Calculated properties

r²SCAN gives Ba8RhPd5 (I-4, tetragonal) a volume of 33.1 Å^3/atom.
r²SCAN gives Am4Pd3Cu (Pmm2, orthorhombic) a volume of 23.8 Å^3/atom.